Relaxed structures from a DFT study of these cases:
- C on O's site with added H near the interface of amorphous HfO2 on amorphous InGaZnO4
- C on O's site near the interface of amorphous HfO2 on amorphous InGaZnO4

They can include metastable forms and reference structures, such as a clean host or a free molecule. Learned potentials proposed many of the starting structures, and made any amorphous part.

A periodic cell (CGa20HHf40In20O159Zn20, charge +3), relaxed in r2SCAN:
261
Lattice="11 0 0 0 11 0 0 0 26.3517" pbc="T T T"
O 7.862 1.065 0.076
O 6.028 8.441 0.113
In 1.696 9.37 0.239
O 4.368 5.73 0.412
O 5.17 0.128 0.475
O 3.416 8.321 0.647
Ga 0.868 4.37 0.714
O 10.376 5.627 0.845
In 9.514 2.187 0.874
Zn 5.209 2.055 0.988
O 0.198 7.985 1.147
Zn 6.943 7.52 1.576
O 7.618 9.809 1.558
O 7.161 5.466 1.655
In 4.841 9.609 1.826
In 1.88 1.098 1.891
In 9.679 9.535 1.881
O 0.722 10.334 1.882
O 0.75 2.884 1.986
O 1.827 5.402 2.016
Zn 7.239 0.613 2.128
In 3.603 6.66 2.115
O 3.65 2.233 2.228
Ga 8.991 5.546 2.177
O 8.736 7.464 2.336
O 6.572 2.449 2.368
Ga 0.654 6.827 2.528
O 9.229 3.718 2.572
O 9.191 0.962 2.719
Zn 6.143 4.246 2.811
O 5.308 7.769 2.772
O 3.204 10.533 2.807
Zn 2.958 3.862 2.921
O 2.009 7.87 3.174
O 4.539 4.992 3.525
O 5.834 10.872 3.498
O 10.445 5.962 3.649
Ga 1.667 9.682 3.565
Zn 4.241 1.014 3.716
Zn 8.169 2.529 3.78
In 0.085 3.876 3.768
O 10.246 9.284 3.969
O 1.177 0.657 4.112
In 9.027 7.586 4.536
In 10.147 0.369 4.601
O 1.979 3.998 4.624
O 7.618 5.901 4.559
In 5.729 6.994 4.662
Ga 6.745 10.28 4.958
O 10.073 2.695 5.146
O 6.846 3.157 5.083
O 3.66 6.824 5.141
O 7.141 8.531 5.068
O 8.163 0.469 5.356
O 2.151 9.55 5.419
O 3.762 1.765 5.452
In 3.605 4.785 5.621
Ga 7.247 4.723 5.93
Zn 5.503 2.098 6.04
In 2.006 0.646 6.074
Ga 2.984 8.115 6.189
O 5.59 5.454 6.4
O 5.958 0.015 6.524
O 9.792 7.554 6.523
O 10.911 10.745 6.558
Zn 0.265 8.846 6.716
Ga 10.531 3.135 6.867
O 4.653 8.502 6.986
Ga 7.784 0.917 7.117
O 0.051 4.823 7.413
O 8.362 4.813 7.404
O 1.687 7.626 7.389
O 0.945 1.993 7.457
Ga 9.683 6.117 7.614
O 6.57 2.25 7.707
O 3.163 4.557 7.724
Zn 5.522 6.915 7.716
Ga 4.763 10.182 7.656
O 9.221 2.146 7.792
O 3.048 10.858 7.848
Zn 1.637 5.845 8.078
Zn 2.149 3.053 8.424
O 8.409 10.71 8.384
In 10.445 0.511 8.502
O 7.234 7.167 8.621
In 7.867 3.401 8.993
O 0.528 9.677 9.017
Zn 5.618 1.486 9.245
O 4.053 2.595 9.22
In 7.718 9.022 9.24
O 4.557 6.353 9.344
Ga 2.313 10.033 9.336
O 5.516 10.57 9.343
Ga 4.41 4.486 9.383
O 10.206 6.714 9.38
O 3.605 8.821 9.849
O 6.236 4.409 9.966
O 2.003 5.842 10.008
Ga 10.896 8.327 10.142
O 1.402 3.034 10.301
O 7.062 1.81 10.474
O 9.163 3.871 10.527
In 6.421 6.503 10.546
Ga 3.15 7.165 10.545
O 10.132 1.008 10.554
O 9.269 9.049 10.713
O 2.323 0.161 10.798
Ga 9.673 5.611 10.8
Ga 4.933 9.619 10.888
In 3.075 2.057 10.98
O 6.501 8.654 10.954
O 1.413 8.134 11.191
O 3.668 4.259 11.344
Ga 1.718 4.559 11.326
In 8.335 0.437 11.399
Zn 0.558 0.183 11.562
O 8.234 6.349 11.633
Zn 6.75 3.072 11.915
O 0.039 5.061 11.918
O 4.551 6.892 11.916
In 10.023 3.011 12.312
O 4.593 1.696 12.381
Ga 4.433 5.236 12.736
O 4.554 9.787 12.662
O 10.919 9.757 12.731
In 8.828 8.481 12.782
O 8.216 2.039 12.915
O 6.102 4.438 13.043
Ga 1.03 8.248 13.046
O 0.397 1.543 13.059
O 7.988 10.438 13.152
O 1.789 3.854 13.261
Zn 5.662 8.279 13.31
C 4.085 1.16 13.422
O 10.476 7.246 13.386
Zn 7.789 5.696 13.547
O 2.049 6.646 13.47
O 7.304 7.568 13.788
O 9.557 4.431 13.898
H 4.907 0.804 14.062
Hf 0.348 5.498 14.081
Zn 10.79 10.893 14.195
Zn 3.549 9.933 14.341
Hf 1.926 2.184 14.36
O 4.234 5.477 14.56
O 1.899 8.864 14.683
Hf 7.824 0.922 14.762
O 4.673 8.248 15.076
O 6.13 2.274 15.175
Hf 3.012 7.033 15.258
Hf 5.585 4.184 15.367
O 7.301 5.143 15.427
O 9.441 0.021 15.497
O 1.143 0.36 15.565
O 3.481 2.749 15.641
O 0.725 2.887 15.705
O 8.93 2.421 15.755
O 1.758 5.457 15.848
O 10.298 5.986 15.794
O 6.492 10.834 15.84
Hf 9.075 4.396 16.111
O 3.92 10.617 16.092
Hf 4.885 1.28 16.553
Hf 5.718 9.107 16.705
Hf 10.505 1.426 16.761
Hf 1.188 9.646 16.791
O 7.393 8.066 16.954
O 2.265 7.788 17.051
O 10.698 8.202 17.135
Hf 2.006 3.475 17.319
O 5.438 4.372 17.311
Hf 0.559 6.349 17.397
O 10.837 4.181 17.518
O 4.922 7.428 17.752
O 10.602 10.639 17.819
O 8.232 4.745 17.879
O 6.03 1.53 18.112
Hf 6.67 6.189 18.142
Hf 8.962 8.756 18.144
O 1.141 1.909 18.22
O 3.583 2.335 18.176
O 2.335 10.228 18.245
O 9.393 1.957 18.351
O 2.087 5.166 18.508
O 5.173 9.916 18.54
O 7.995 10.432 18.615
Hf 3.529 8.508 19.006
Hf 5.28 3.282 19.182
O 10.568 6.08 19.232
O 8.07 7.228 19.213
Hf 9.815 3.806 19.275
Hf 2.605 0.848 19.6
Hf 9.637 0.405 19.668
O 5.775 5.392 19.687
O 1.652 7.799 19.663
Hf 6.332 0.24 19.8
O 9.972 8.954 19.947
O 6.866 2.605 20.226
O 4.578 1.296 20.325
Hf 1.366 5.789 20.351
O 0.547 0.208 20.515
O 8.602 4.81 20.469
O 0.447 4.012 20.612
O 4.258 7.64 20.64
O 3.005 9.979 20.563
O 9.706 2.226 20.777
O 4.164 3.856 20.766
Hf 9.237 6.696 20.887
O 8.095 0.208 20.977
Hf 0.769 9.163 21.022
O 2.281 2.014 21.27
O 5.99 9.922 21.464
Hf 4.654 5.755 21.587
O 0.14 7.009 21.7
Hf 7.584 3.61 21.801
Hf 0.404 2.248 21.855
O 7.945 7.837 21.885
O 2.529 5.95 21.954
Hf 4.166 9.258 22.246
Hf 4.131 2.361 22.298
O 6.488 5.246 22.266
Hf 7.896 9.79 22.428
O 10.095 9.593 22.538
O 2.064 8.707 22.559
O 4.027 0.262 22.817
O 8.915 5.554 22.815
O 6.157 2.469 22.887
O 5.066 7.417 23.077
O 4.129 4.316 23.185
O 8.722 2.875 23.312
O 0.62 0.83 23.428
Hf 1.525 6.98 23.43
O 0.416 3.423 23.488
Hf 7.246 6.731 23.556
O 8.511 0.1 24.037
O 7.235 8.764 24.129
O 3.251 2.151 24.27
Hf 9.688 4.429 24.363
Hf 10.406 10.44 24.37
O 3.944 9.302 24.481
O 6.113 0.317 24.566
Hf 7.29 2.013 24.596
O 0.084 6.047 24.558
O 2.944 6.37 24.681
Hf 4.117 0.272 24.855
O 5.882 5.868 24.87
O 0.611 8.652 24.881
Hf 1.198 2.092 24.983
Hf 3.984 4.371 25.153
O 8.507 6.361 25.218
Hf 4.574 7.459 25.282
O 8.233 3.62 25.646
O 5.552 3.09 25.719
Hf 7.274 10.046 25.8
O 10.791 0.824 25.907
O 10.75 3.356 25.913
Hf 10.165 7.293 25.852
O 9.298 9.259 25.922
O 2.254 3.717 26.008
O 2.375 0.427 26.115
Zn 6.826 4.838 26.218

A periodic cell (CGa20HHf40In20O159Zn20, charge +3), relaxed in r2SCAN:
261
Lattice="11 0 0 0 11 0 0 0 26.3517" pbc="T T T"
O 7.839 1.055 0.063
O 6.017 8.417 0.123
In 1.686 9.35 0.241
O 4.352 5.715 0.414
O 5.154 0.097 0.462
O 3.405 8.296 0.648
Ga 0.857 4.347 0.721
In 9.493 2.176 0.877
O 10.365 5.613 0.854
Zn 5.203 2.029 0.984
O 0.187 7.973 1.142
O 7.612 9.798 1.55
Zn 6.936 7.506 1.599
O 7.153 5.448 1.675
In 4.833 9.584 1.829
In 1.876 1.073 1.903
In 9.671 9.528 1.887
O 0.72 10.314 1.883
O 0.739 2.856 1.984
O 1.817 5.37 2.026
Zn 7.235 0.595 2.129
In 3.605 6.624 2.14
O 3.645 2.205 2.226
Ga 8.982 5.532 2.195
O 8.735 7.455 2.341
O 6.577 2.429 2.352
Ga 0.647 6.806 2.517
O 9.225 3.701 2.591
O 9.2 0.936 2.706
O 5.301 7.75 2.792
O 3.204 10.5 2.818
Zn 6.154 4.217 2.853
Zn 2.972 3.832 2.952
O 2.006 7.843 3.167
O 4.535 4.958 3.53
O 5.836 10.854 3.489
Ga 1.663 9.649 3.578
Zn 4.242 0.989 3.716
O 10.442 5.949 3.652
Zn 8.175 2.492 3.786
In 0.096 3.867 3.768
O 10.252 9.276 3.965
O 1.206 0.623 4.114
In 10.172 0.36 4.601
O 1.984 3.969 4.647
O 7.621 5.91 4.576
In 9.041 7.579 4.553
In 5.725 6.996 4.699
Ga 6.765 10.281 4.947
O 6.848 3.174 5.056
O 3.649 6.763 5.146
O 7.159 8.534 5.06
O 10.142 2.662 5.161
O 8.171 0.504 5.317
O 3.779 1.75 5.449
O 2.126 9.487 5.442
In 3.607 4.728 5.679
Ga 7.261 4.721 5.941
Zn 5.522 2.089 6.037
In 2.028 0.619 6.082
Ga 2.979 8.052 6.201
O 5.595 5.432 6.411
O 5.979 0.011 6.505
O 9.836 7.538 6.531
O 10.941 10.745 6.547
Zn 0.31 8.826 6.76
Ga 10.642 3.1 6.873
O 4.676 8.461 6.945
Ga 7.835 0.939 7.095
O 0.091 4.793 7.443
O 8.378 4.836 7.414
O 1.726 7.531 7.429
O 1.025 1.965 7.518
Ga 9.744 6.098 7.622
Ga 4.792 10.146 7.614
O 6.608 2.258 7.678
Zn 5.5 6.874 7.745
O 9.285 2.145 7.777
O 3.207 4.423 7.801
O 3.08 10.808 7.821
Zn 1.707 5.743 8.147
O 8.459 10.692 8.312
In 10.487 0.483 8.502
Zn 2.254 2.883 8.623
O 7.215 7.199 8.619
O 0.543 9.598 8.939
In 7.955 3.4 8.97
In 7.695 9.064 9.22
Zn 5.723 1.442 9.25
Ga 2.324 9.973 9.301
O 5.57 10.509 9.302
O 4.144 2.517 9.399
O 4.586 6.281 9.386
O 10.22 6.676 9.406
Ga 4.455 4.414 9.498
O 3.616 8.743 9.797
O 6.319 4.39 10.038
O 2.056 5.726 10.09
Ga 10.892 8.314 10.125
O 7.251 1.814 10.353
O 10.237 0.987 10.539
O 1.589 2.878 10.513
In 6.466 6.514 10.535
O 9.126 3.881 10.634
Ga 3.138 7.12 10.571
O 2.348 0.094 10.735
O 9.272 9.065 10.674
Ga 4.932 9.553 10.832
Ga 9.709 5.608 10.863
O 6.53 8.649 10.972
In 3.294 1.904 11.243
O 1.399 8.105 11.19
In 8.431 0.461 11.386
O 3.777 4.251 11.469
Ga 1.826 4.454 11.465
Zn 0.652 0.188 11.593
O 8.264 6.396 11.666
Zn 6.997 3.213 11.806
O 0.096 5.025 11.939
O 4.561 6.958 11.931
In 10.184 3.015 12.363
O 4.515 9.825 12.588
O 5.964 1.466 12.687
In 8.765 8.454 12.721
O 10.902 9.766 12.726
C 4.761 1.272 12.795
Ga 4.568 5.308 12.755
O 8.406 2.046 12.914
Ga 0.969 8.249 13.047
O 0.456 1.474 13.138
O 6.201 4.471 13.083
O 7.987 10.439 13.108
Zn 5.632 8.371 13.322
O 1.738 3.811 13.376
O 10.43 7.233 13.367
O 2.021 6.688 13.507
Zn 7.776 5.732 13.608
H 4.413 0.882 13.744
O 7.241 7.608 13.824
O 9.537 4.466 13.925
Hf 0.35 5.494 14.106
Zn 3.452 9.92 14.244
Zn 10.498 10.881 14.163
Hf 1.911 2.058 14.539
Hf 7.63 1.002 14.648
O 4.301 5.66 14.562
O 1.819 8.876 14.744
O 3.317 0.588 15.126
O 4.563 8.482 15.149
O 6.018 2.36 15.24
Hf 2.969 7.081 15.289
Hf 5.494 4.274 15.436
O 9.149 0.034 15.503
O 7.247 5.208 15.529
O 0.805 0.291 15.606
O 8.805 2.45 15.728
O 3.429 3.064 15.745
O 6.089 10.866 15.711
O 0.664 2.823 15.777
O 10.273 5.994 15.813
O 1.731 5.502 15.865
Hf 9.026 4.419 16.109
Hf 4.742 1.383 16.479
Hf 10.328 1.391 16.735
Hf 5.844 9.041 16.732
Hf 1.059 9.633 16.783
O 7.466 7.994 16.94
O 2.234 7.8 17.097
O 10.637 8.176 17.16
Hf 1.932 3.493 17.367
O 5.411 4.39 17.379
Hf 0.517 6.344 17.423
O 10.801 4.206 17.531
O 4.949 7.405 17.696
O 10.48 10.605 17.84
O 8.225 4.715 17.923
O 2.418 10.314 18.022
O 5.923 1.521 18.058
O 3.498 2.33 18.182
Hf 6.672 6.13 18.173
Hf 8.944 8.738 18.201
O 1.05 1.908 18.271
O 9.295 1.95 18.368
O 5.099 9.922 18.413
O 2.051 5.191 18.534
O 7.893 10.393 18.587
Hf 3.478 8.5 18.941
Hf 5.218 3.253 19.188
Hf 9.786 3.795 19.282
O 10.521 6.082 19.262
O 8.028 7.208 19.255
Hf 2.53 0.851 19.562
O 1.584 7.826 19.637
Hf 9.592 0.404 19.68
O 5.764 5.358 19.724
Hf 6.284 0.262 19.765
O 9.915 8.96 19.985
O 6.813 2.542 20.205
O 4.516 1.283 20.298
Hf 1.328 5.804 20.373
O 0.509 0.184 20.489
O 8.574 4.775 20.5
O 2.945 9.961 20.469
O 0.416 4.025 20.633
O 4.207 7.619 20.575
O 9.683 2.21 20.784
O 4.116 3.841 20.771
Hf 9.202 6.668 20.925
O 8.042 0.203 20.959
Hf 0.729 9.157 21.031
O 2.238 1.998 21.259
O 5.942 9.91 21.404
Hf 4.627 5.745 21.59
O 0.114 7.02 21.716
Hf 7.52 3.568 21.787
Hf 0.376 2.252 21.863
O 7.902 7.833 21.888
O 2.504 5.962 21.965
Hf 4.132 9.235 22.201
Hf 4.081 2.339 22.292
O 6.465 5.219 22.283
Hf 7.851 9.785 22.419
O 2.045 8.713 22.541
O 10.05 9.59 22.539
O 3.985 0.227 22.791
O 8.903 5.587 22.831
O 6.107 2.436 22.872
O 5.031 7.402 23.037
O 4.095 4.3 23.186
O 8.665 2.888 23.308
O 0.583 0.822 23.423
O 0.378 3.415 23.495
Hf 1.502 6.992 23.451
Hf 7.22 6.723 23.559
O 8.474 0.09 24.027
O 7.181 8.76 24.121
O 3.213 2.117 24.251
Hf 9.657 4.423 24.37
Hf 10.366 10.43 24.372
O 3.922 9.275 24.463
O 6.079 0.309 24.555
Hf 7.243 2.014 24.605
O 0.061 6.039 24.562
O 2.922 6.365 24.687
Hf 4.085 0.244 24.837
O 5.852 5.862 24.868
O 0.594 8.639 24.875
Hf 1.17 2.072 24.986
Hf 3.963 4.364 25.156
O 8.476 6.349 25.233
Hf 4.553 7.453 25.292
O 5.528 3.071 25.708
O 8.206 3.615 25.653
Hf 7.242 10.037 25.799
O 10.763 0.808 25.904
O 10.725 3.346 25.916
Hf 10.14 7.281 25.859
O 9.271 9.243 25.906
O 2.234 3.698 25.997
O 2.355 0.407 26.108
Zn 6.809 4.85 26.231

A periodic cell (CGa20HHf40In20O159Zn20, charge +3), relaxed in r2SCAN:
261
Lattice="11 0 0 0 11 0 0 0 26.3517" pbc="T T T"
O 7.84 1.043 0.076
O 6.016 8.41 0.134
In 1.676 9.338 0.258
O 4.35 5.707 0.425
O 5.14 0.094 0.475
Ga 0.853 4.341 0.723
O 3.401 8.29 0.652
In 9.487 2.175 0.891
O 10.354 5.604 0.859
Zn 5.184 2.025 0.998
O 0.173 7.962 1.15
Zn 6.923 7.506 1.62
O 7.602 9.796 1.561
O 7.141 5.449 1.686
In 4.81 9.587 1.843
In 1.851 1.069 1.908
In 9.654 9.509 1.901
O 0.692 10.31 1.888
O 0.716 2.854 1.99
O 1.808 5.369 2.023
Zn 7.22 0.596 2.139
In 3.593 6.622 2.148
O 3.622 2.199 2.233
Ga 8.972 5.532 2.203
O 6.555 2.433 2.366
O 8.722 7.453 2.361
Ga 0.634 6.795 2.526
O 9.204 3.701 2.6
O 9.17 0.946 2.733
O 5.285 7.754 2.804
O 3.17 10.499 2.828
Zn 6.131 4.225 2.86
Zn 2.942 3.824 2.951
O 1.986 7.846 3.162
O 4.504 4.955 3.533
O 5.811 10.858 3.5
Ga 1.618 9.649 3.58
Zn 4.208 0.984 3.732
O 10.427 5.944 3.662
Zn 8.143 2.505 3.805
In 0.065 3.854 3.782
O 10.237 9.274 3.984
O 1.154 0.644 4.119
In 10.129 0.36 4.625
O 1.954 3.972 4.646
O 7.594 5.922 4.594
In 9.025 7.574 4.577
In 5.7 7.033 4.725
Ga 6.732 10.296 4.969
O 6.81 3.186 5.079
O 3.609 6.787 5.133
O 7.148 8.553 5.069
O 10.077 2.69 5.188
O 8.137 0.516 5.356
O 2.072 9.507 5.432
O 3.738 1.745 5.461
In 3.581 4.756 5.655
Ga 7.221 4.738 5.956
In 1.972 0.626 6.086
Zn 5.48 2.095 6.051
Ga 2.932 8.078 6.185
O 5.561 5.47 6.412
O 5.937 0.025 6.521
O 9.791 7.534 6.571
O 10.878 10.761 6.584
Zn 0.237 8.85 6.792
Ga 10.572 3.131 6.9
O 4.641 8.489 6.901
Ga 7.779 0.943 7.131
O 1.685 7.592 7.437
O 0.951 1.973 7.509
O 0.027 4.819 7.49
O 8.307 4.862 7.456
Ga 4.73 10.156 7.625
O 6.556 2.267 7.707
Ga 9.671 6.118 7.693
Zn 5.461 6.921 7.742
O 9.231 2.18 7.837
O 3.153 4.465 7.762
O 3.005 10.796 7.816
Zn 1.665 5.79 8.116
O 8.405 10.733 8.382
Zn 2.211 2.919 8.533
In 10.424 0.522 8.562
O 7.132 7.285 8.683
In 7.872 3.42 8.998
O 0.426 9.62 8.985
Zn 5.636 1.454 9.265
O 4.054 2.53 9.346
O 4.498 6.311 9.328
In 7.544 9.159 9.324
Ga 2.238 9.946 9.288
O 5.527 10.517 9.291
Ga 4.407 4.437 9.45
O 10.072 6.671 9.505
O 3.587 8.793 9.782
O 6.254 4.447 10.004
O 1.964 5.831 10.056
Ga 10.777 8.32 10.174
O 7.115 1.859 10.441
O 1.424 2.949 10.399
In 6.344 6.571 10.551
Ga 3.117 7.17 10.55
O 2.249 0.124 10.69
O 10.116 1.034 10.661
O 8.922 3.902 10.782
O 9.164 9.079 10.76
Ga 4.799 9.703 10.936
Ga 9.585 5.626 10.998
O 6.39 8.735 11.079
In 3.082 1.98 11.18
O 1.333 8.151 11.169
O 3.68 4.243 11.34
Ga 1.734 4.515 11.347
In 8.268 0.466 11.466
Zn 0.572 0.122 11.6
Zn 7.047 3.347 11.809
O 8.111 6.395 11.793
O 0.034 4.975 11.942
O 4.55 6.809 11.884
O 5.422 0.44 12.042
In 10.129 2.897 12.343
C 4.751 1.38 12.469
O 4.022 9.343 12.57
Ga 4.362 5.205 12.762
In 8.731 8.477 12.832
O 10.879 9.739 12.781
O 8.218 2.043 12.988
Ga 0.974 8.225 13.034
O 0.536 1.475 13.134
O 6.03 4.395 13.089
O 8.027 10.455 13.233
H 5.197 1.982 13.275
O 1.919 3.845 13.292
O 10.406 7.189 13.316
Zn 5.444 8.261 13.273
O 2.043 6.685 13.472
Zn 7.414 5.875 13.627
O 7.106 7.748 13.92
O 9.801 4.195 14.017
Hf 0.364 5.472 14.095
Zn 10.703 10.871 14.245
Zn 3.382 9.957 14.252
Hf 2.048 2.135 14.438
O 4.317 5.686 14.575
O 3.546 0.739 14.776
Hf 7.764 0.922 14.788
O 1.766 8.84 14.786
O 6.105 2.321 15.223
O 4.504 8.517 15.243
Hf 2.961 7.095 15.292
Hf 5.469 4.226 15.424
O 7.292 5.112 15.406
O 9.332 10.982 15.568
O 1 0.274 15.666
O 3.551 3.099 15.737
O 8.902 2.379 15.805
O 0.827 2.786 15.776
O 1.742 5.486 15.842
O 10.272 5.989 15.778
O 6.183 10.829 15.773
Hf 9.064 4.374 16.06
Hf 4.83 1.336 16.438
Hf 5.876 8.979 16.735
Hf 10.49 1.396 16.79
Hf 1.097 9.593 16.826
O 7.501 7.926 16.962
O 2.247 7.753 17.127
O 10.648 8.142 17.179
Hf 2.007 3.481 17.358
O 5.493 4.38 17.371
Hf 0.517 6.303 17.402
O 10.83 4.16 17.495
O 4.987 7.364 17.733
O 8.264 4.713 17.884
O 10.585 10.598 17.89
O 5.973 1.499 18.034
O 2.515 10.291 18.007
O 3.556 2.297 18.146
Hf 6.708 6.102 18.204
Hf 8.972 8.697 18.227
O 1.114 1.908 18.291
O 9.371 1.923 18.389
O 5.167 9.876 18.428
O 2.073 5.177 18.522
O 7.951 10.375 18.586
Hf 3.519 8.469 18.951
Hf 5.26 3.223 19.181
Hf 9.816 3.781 19.272
O 10.543 6.05 19.253
O 8.052 7.191 19.292
Hf 2.584 0.826 19.563
Hf 9.625 0.382 19.698
O 5.79 5.32 19.742
O 1.616 7.818 19.656
Hf 6.32 0.223 19.759
O 9.948 8.937 20.001
O 6.847 2.513 20.199
O 4.554 1.255 20.28
Hf 1.354 5.791 20.364
O 0.541 0.171 20.512
O 8.589 4.75 20.484
O 2.978 9.941 20.476
O 0.446 4.004 20.62
O 4.233 7.589 20.59
O 9.698 2.2 20.808
O 4.149 3.805 20.768
Hf 9.227 6.636 20.945
O 8.064 0.175 20.965
Hf 0.757 9.143 21.043
O 2.274 1.975 21.256
O 5.966 9.885 21.406
Hf 4.648 5.71 21.598
O 0.138 6.994 21.718
Hf 7.555 3.539 21.788
Hf 0.408 2.235 21.861
O 7.933 7.808 21.907
O 2.521 5.931 21.965
Hf 4.158 9.212 22.211
Hf 4.105 2.317 22.299
O 6.486 5.187 22.293
Hf 7.872 9.763 22.431
O 2.069 8.687 22.552
O 10.064 9.574 22.552
O 4.007 0.208 22.795
O 8.921 5.552 22.824
O 6.13 2.413 22.869
O 5.053 7.375 23.045
O 4.112 4.275 23.192
O 8.673 2.869 23.332
O 0.595 0.807 23.43
O 0.391 3.398 23.495
Hf 1.518 6.964 23.451
Hf 7.226 6.701 23.563
O 8.478 0.071 24.038
O 7.183 8.742 24.129
O 3.221 2.098 24.256
Hf 9.665 4.407 24.381
Hf 10.373 10.42 24.383
O 3.941 9.256 24.464
O 6.081 0.299 24.573
Hf 7.245 2.003 24.621
O 0.075 6.023 24.569
O 2.938 6.342 24.687
Hf 4.087 0.225 24.846
O 5.86 5.845 24.882
O 0.598 8.627 24.883
Hf 1.175 2.06 24.991
Hf 3.967 4.354 25.164
O 8.489 6.328 25.223
Hf 4.564 7.439 25.303
O 5.53 3.061 25.718
O 8.212 3.602 25.673
Hf 7.245 10.023 25.807
O 10.762 0.804 25.912
O 10.731 3.336 25.918
Hf 10.145 7.27 25.858
O 9.27 9.228 25.915
O 2.239 3.685 26.008
O 2.35 0.389 26.114
Zn 6.81 4.831 26.247
